Calculations on the Nb_Ga defect in monoclinic Ga2O3 (charge +1, spin 1/2, on the Ga site with 6 O at a mean 2.00 Å, about Cs symmetry, nucleus: O with 2 Ga at 1.88 Å and 1 Nb at 1.97 Å, 1.97 Å from the atom with the most spin) with DD-PBE0 on HSE06 geometries yield an a_iso(¹⁷O) of 2.91 MHz, an axial component of the ¹⁷O hyperfine tensor, (A∥ − A_iso)/2 of 1.10 MHz, an eQV_zz/h at the ¹⁷O nucleus of 4.29 MHz and an atomic spin population (Voronoi partitioning) of -0.002 electrons.
Calculations on the W_Zr defect in monoclinic ZrO2 (charge -1, spin 3/2, about C1 symmetry, nucleus: O with 3 Zr at 2.14 to 2.25 Å and 1 W at 2.15 Å, 2.15 Å from the atom with the most spin) with r²SCAN on HSE06 geometries (remark: in a test radical the isotropic part was over 25% off the all-electron value) yield an a_iso(¹⁷O) of -1.71 MHz and an axial component of the ¹⁷O hyperfine tensor, (A∥ − A_iso)/2 of 1.08 MHz.
With PBEsol on HSE06 geometries, we obtain for a C_O-Zr_Hf pair in baddeleyite-type HfO2 (charge -1, spin 1/2, on the O site with 4 Hf at a mean 2.20 Å, about C1 symmetry, nucleus: O with 4 Hf at 2.15 to 2.23 Å, 2.68 Å from the atom with the most spin) (remark: this charge is never the stable one) an a_iso(¹⁷O) of -9.20 MHz, an axial component of the ¹⁷O hyperfine tensor, (A∥ − A_iso)/2 of -6.32 MHz, an eQV_zz/h at the ¹⁷O nucleus of -0.66 MHz and an atomic spin population (Voronoi partitioning) of 0.042 electrons.
With r²SCAN on HSE06 geometries, we obtain for a Mg_Al-v_O pair in theta-Al2O3 (charge 0, spin 1/2, on the O site with 3 Al at a mean 1.83 Å and the Al site with 6 O at a mean 1.93 Å, about C1 symmetry, nucleus: O with 4 Al at 1.78 to 1.99 Å, 1.78 Å from the atom with the most spin) (remark: this charge is never the stable one; in a test radical the isotropic part was over 25% off the all-electron value) an a_iso(¹⁷O) of -18.4 MHz and an axial component of the ¹⁷O hyperfine tensor, (A∥ − A_iso)/2 of -3.49 MHz.
With HSE06, we obtain for a Ga_Mg-v_Mg pair in periclase (MgO) (charge 0, spin 1/2, about Cs symmetry, nucleus: O with 5 Mg at 2.00 to 2.06 Å, 3.05 Å from the atom with the most spin, mean of 2 alike) (remark: HSE06, which gave the structure, may spread the hole too far) an a_iso(¹⁷O) of -3.54 MHz, an axial component of the ¹⁷O hyperfine tensor, (A∥ − A_iso)/2 of -5.61 MHz, an eQV_zz/h at the ¹⁷O nucleus of 1.13 MHz, an asymmetry parameter of the electric-field-gradient (EFG) tensor of 0.41, an atomic spin population (Voronoi partitioning) of 0.032 electrons and a s-projected spin magnetization within the atom's PAW sphere of 0.001 electrons.
Calculations on an O_i-O_i pair in hexagonal La2O3 (P-3m1) (charge -1, spin 1/2, about C1 symmetry, nucleus: O with 6 O at 2.41 to 2.65 Å and 6 La at 2.53 to 2.72 Å, part of the defect and with the most spin) with HSE06 (remark: this charge is never the stable one) yield an a_iso(¹⁷O) of -40.8 MHz, an axial component of the ¹⁷O hyperfine tensor, (A∥ − A_iso)/2 of -116 MHz, an eQV_zz/h at the ¹⁷O nucleus of -13.7 MHz, an asymmetry parameter of the electric-field-gradient (EFG) tensor of 0.10, an atomic spin population (Voronoi partitioning) of 0.759 electrons and a s-projected spin magnetization within the atom's PAW sphere of 0.011 electrons.
With r²SCAN on HSE06 geometries, we obtain for a Ga_Hf-Ti_Hf pair in ordered Hf0.5Zr0.5O2 (Pc) (polar orthorhombic phase, Hf and Zr in alternate (001) planes, charge 0, spin 1/2, about C1 symmetry, nucleus: O with 2 Hf at 2.06 to 2.13 Å and 1 Zr at 2.17 Å, 4.77 Å from the atom with the most spin) (remark: a lower, rearranged state exists; in a test radical the isotropic part was over 25% off the all-electron value) an a_iso(¹⁷O) of -8.05 MHz and an axial component of the ¹⁷O hyperfine tensor, (A∥ − A_iso)/2 of -6.80 MHz.
With r²SCAN on HSE06 geometries, we obtain for the Os_Ti defect in antiferrodistortive SrTiO3 (charge +3, spin 1/2, about C1 symmetry, nucleus: O with 1 Os at 1.89 Å, 1 Ti at 2.12 Å and 2 Sr at 2.76 to 2.82 Å, 1.89 Å from the atom with the most spin, mean of 2 alike) (remark: some of the distortion may be the host's own; in a test radical the isotropic part was over 25% off the all-electron value) an a_iso(¹⁷O) of -10.1 MHz and an axial component of the ¹⁷O hyperfine tensor, (A∥ − A_iso)/2 of -14.6 MHz.
With r²SCAN on HSE06 geometries, we obtain for a H_i-H_i pair in hexagonal GeO2 (charge +1, spin 1/2, about C1 symmetry, nucleus: O with 1 H at 0.98 Å and 2 Ge at 1.85 to 1.99 Å, 1.99 Å from the atom with the most spin) (remark: this charge is never the stable one; in a test radical the isotropic part was over 25% off the all-electron value) an a_iso(¹⁷O) of -43.2 MHz and an axial component of the ¹⁷O hyperfine tensor, (A∥ − A_iso)/2 of -3.93 MHz.
Calculations on an Al_Si-Sn_Si pair in alpha-quartz SiO2 (P3_221) (charge 0, spin 1/2, about C1 symmetry, nucleus: O with 1 Si at 1.61 Å and 1 Al at 1.71 Å, 2.52 Å from the atom with the most spin) with r²SCAN on HSE06 geometries (remark: HSE06, which gave the structure, may spread the hole too far; in a test radical the isotropic part was over 25% off the all-electron value) yield an a_iso(¹⁷O) of -32.4 MHz and an axial component of the ¹⁷O hyperfine tensor, (A∥ − A_iso)/2 of -35.9 MHz.
Calculations on the Os_Zn defect in wurtzite ZnO (charge +3, spin 1/2, about Cs symmetry, nucleus: O with 4 Zn at 1.93 to 1.99 Å, 3.94 Å from the atom with the most spin, mean of 2 alike) with PBEsol on HSE06 geometries yield an a_iso(¹⁷O) of -4.40 MHz, an axial component of the ¹⁷O hyperfine tensor, (A∥ − A_iso)/2 of -1.27 MHz, an eQV_zz/h at the ¹⁷O nucleus of -0.44 MHz and an atomic spin population (Voronoi partitioning) of 0.007 electrons.
With DD-PBE0 on HSE06 geometries, we obtain for Si on Hf's site next to a vacancy of Hf in HfSiO4 (I41/amd) (charge 0, spin 1, about C1 symmetry, nucleus: O with 1 Si at 1.62 Å and 2 Hf at 2.12 to 2.34 Å, 5.22 Å from the atom with the most spin) an a_iso(¹⁷O) of -3.12 MHz, an axial component of the ¹⁷O hyperfine tensor, (A∥ − A_iso)/2 of -2.50 MHz, an eQV_zz/h at the ¹⁷O nucleus of 3.31 MHz and an atomic spin population (Voronoi partitioning) of 0.026 electrons.
Calculations on Zr on Y's site next to interstitial H in cubic Y2O3 (Ia-3) (charge -1, spin 1/2, on the Y site with 6 O at a mean 2.28 Å, about C1 symmetry, nucleus: O with 4 Y at 2.24 to 2.31 Å, 4.08 Å from the atom with the most spin) with DD-PBE0 on HSE06 geometries yield an a_iso(¹⁷O) of -9.56 MHz, an axial component of the ¹⁷O hyperfine tensor, (A∥ − A_iso)/2 of -2.22 MHz, an eQV_zz/h at the ¹⁷O nucleus of -0.82 MHz and an atomic spin population (Voronoi partitioning) of 0.040 electrons.